Simulation summary

r²SCAN run on Sc3YGaN5 in #44 finished: mean atomic volume = 12 A^3/atom
HSE06+BSE run on RaAs2O6 in #162, uniaxially strained by +2.4% along [1-100], zero transverse strain finished: binding energy Eb of the lowest-energy direct exciton = 0.710 eV, 589 nm refractive index with excitonic contributions included = 1.953
HSE run on UAl2 in Fd-3m (remark: doubtful) finished: mean atomic volume = 19 A^3/atom
DFT-LDA run on NiAlCl6 in #12, +1.5% (100) biaxial strain finished: density of electronic states g(E) within roughly 0.4 eV on either side of the Fermi level = 0.381 states/eV per atom, spin polarisation near the Fermi level = 57.49 %, largest local magnetic moment (spin contribution) = 0.624 μ_B